DFT results

formula, system, theory, remark, net Bader charge of the molybdenum atom in the ground state [e], "QTAIM charge of Mo in the presence of the core hole, including the hole's charge [e]", range (max − min) of Mo 3d5/2 shifts over like atoms in the initial-state approximation [eV]
bare Mo(110), "surface Mo atom (bonded to 10 Mo, and to Cl of the adsorbate; level with the adsorbate-free surface's top heavy atom; one of 2 alike) beside reacted MoO2Cl2 (split into ClMo (on Mo), 2 × O (on Mo) and Cl (on Mo)), coverage 0.89 per nm²", r2SCAN on r2SCAN+rVV10 geometries, other products may be lower, 0.10, -0.33, 0.07